DFT results

PBEsol on HSE06 geometries predicts that a Si vacancy (charge -1; spin moment 1 μB; 2.1 Å into the Si from the interface; nearest its centre are Si at 1.5 Å, Si at 2.1 Å and Si at 2.1 Å) in a stack of Si(001)–SiO2 interface subjected to a biaxial compression of 1.5% (remark: atoms' shifts narrowly missed their lab check; one small model of the interface) has an initial-state Si 2p binding energy shift due to the defect, for a single atom 1.5 Å from the defect centre of 0.48 eV, an initial-state Si 2p core-electron binding energy shift (ΔCEBE) induced by the defect on one atom lying 2.1 Å from its centre, the lower in value of 2 classes at that radius of -0.68 eV, an initial-state contribution to the defect-induced Si 2p binding-energy shift ΔEB of an individual atom 2.1 Å from the defect center (algebraically higher of 2 distinct shifts at that distance) of -0.30 eV, an initial-state Si 2p binding energy shift due to the defect, for a single atom 2.5 Å from the defect centre of -0.43 eV, an initial-state O 1s binding energy shift due to the defect, for a single atom 2.6 Å from the defect centre of -0.47 eV and an initial-state O 1s binding energy shift due to the defect, for a single atom 3.0 Å from the defect centre of -0.44 eV.